First-principles data

When oxygen interstitial close to the amorphous Al<sub>2</sub>O<sub>3</sub>/amorphous InGa<sub>3</sub>Zn<sub>2</sub>O<sub>8</sub> interface (6.4 Å into the amorphous InGa3Zn2O8 from interface 2, bonded to 1 O at charge +2, bonded to 1 Ga + 2 In + 1 Zn at charge -2) is calculated with HISS (remark: one site in one model; a metastable level in HSE06; the defect moves or rebonds away from this site; the same calculation in HSE06 missed its lab check), the thermodynamic transition level ε(-1/-2) relative to the valence band maximum of amorphous InGa<sub>3</sub>Zn<sub>2</sub>O<sub>8</sub> is 1.56 eV. We ran HISS on oxygen vacancy (V_O) close to the interface between amorphous HfO<sub>2</sub> and amorphous InGa<sub>3</sub>Zn<sub>2</sub>O<sub>8</sub> (4.4 Å into the amorphous HfO2 from interface 1, at a site bonded to 3 Hf) (remark: one site in one model; one charge is only metastable; the same calculation in HSE06 missed its lab check) and found that its thermodynamic transition level ε(+1/0) relative to the valence band maximum of amorphous InGa<sub>3</sub>Zn<sub>2</sub>O<sub>8</sub> is 5.26 eV.